First-principles data

We ran PET-OMat, by classical dynamics on rhombohedral LaMoNaNiO6 (space group #146) (element: Na, temperature: 1200, vacancies: 4) (remark: an upper limit) and found that its log10 of the Na tracer diffusion coefficient (or its upper bound) at 1200 K with 4% Na vacancies, from MD with a universal interatomic potential is -7.39 cm²/s and its log₁₀ Na-ion conductivity (or upper bound) at 1200 K with 4% Na vacancies from MD with a universal interatomic potential is -3.33 S/cm.